N replacing S in Cd2MgS3 (No. 44) (Wyck. 2b, frac. coords. 0 0.5 0.27) was studied in r2SCAN with HSE06 band edges (remark: further charges may be stable), where its zero-phonon transition energy for electron capture by the q = 0 defect equals 1.90 eV, its relaxation energy for electron capture in charge state 0 equals 0.54 eV, its mean energy of the phonons coupled to electron capture by a center of charge 0 equals 32 meV, its S (Huang–Rhys, lower bound) for e⁻ capture at q = 0 equals 16.9, its classical barrier for nonradiative electron capture in the 0 charge state equals 0.85 eV and its PL peak position for radiative electron capture by the 0 charge state equals 1.36 eV. Within HSE06 hybrid DFT, P on the In site in CuAu-ordered GaInP2 is found to have a (+2/+1) level relative to the valence band maximum of 1.06 eV, a (+2/+1) level's depth below the conduction band minimum of 0.70 eV, a (+1/0) level relative to the valence band maximum of 1.10 eV, a (+1/0) level's depth below the conduction band minimum of 0.66 eV, a (0/-1) level relative to the valence band maximum of 1.74 eV and a (0/-1) level's depth below the conduction band minimum of 0.02 eV.